DFT results

Crystal; Space group; Theory; Result
CuAu7Al2; I4/mmm; r²SCAN; bulk resistivity times mean free path along the axis where the product is largest 10.9 ×10⁻¹⁶ Ω m²
Au6Pd12Ni; R-3; r²SCAN; "magnetization 0.14 T; spin polarization P at the Fermi energy -58 %"
Sr2NiIr3Si4; P-4m2; r²SCAN; "Sr 4d partial density of states at the Fermi level per eV per Sr atom 0.44; Ni 3d partial density of states at the Fermi level per eV per Ni atom 0.73; Ir 5d partial density of states at the Fermi level per eV per Ir atom 0.55; Si 3p partial density of states at the Fermi level per eV per Si atom 0.42"
CdP4O11; P-1; r²SCAN; "effective mass of holes at 13° to the ab-plane normal 2.1 m₀; hole mass 9° off [1−10] 4.7 m₀"
UBi3K3S8; R-3m; HSE06; calculated bandgap 2.2 eV
C13H13ClN2O; P-1; r2SCAN+rVV10; "density of states effective mass for electrons 4.4 m₀; electron effective density of states (Nc) at 300 K 2.3e+20 cm^-3; energy separation to the next conduction band 0.32 eV; hole mass 5.5 m₀; m_dh* 5.6 m₀; 300 K effective density of valence-band states N_V 3.3e+20 cm^-3"
SrMgAg2Au4; R-3m; r²SCAN; bulk resistivity times mean free path along the axis where the product is largest 21.2 ×10⁻¹⁶ Ω m²
VCr2K3Se6; C2/m; HSE06; calculated minimum direct band gap 1.56 eV
Cs2Ag2US4; C2/m; r2SCAN+rVV10; "density of states effective mass for electrons 3.5 m₀; electron effective density of states (Nc) at 300 K 1.7e+20 cm^-3; gap to the next-higher conduction band in the same spin channel 0.10 eV; spin splitting between the conduction band edges 0.77 eV; hole mass 2.6 m₀; m_dh* 2.8 m₀"
U2La2S9; Pmma; r²SCAN; "mean La Bader volume 20.1 Å³; mean U Bader volume 17.9 Å³; mean S Bader volume 22.6 Å³"
CaPb4Te5; I4/mmm; r2SCAN+rVV10; "mean Bader charge on calcium atoms 1.48 e; mean Bader charge on lead atoms 0.77 e; mean Bader charge on tellurium atoms -0.91 e"
Mn4Ni15In; P4/mmm; r²SCAN; site-projected magnetic moment of In -0.03 μ_B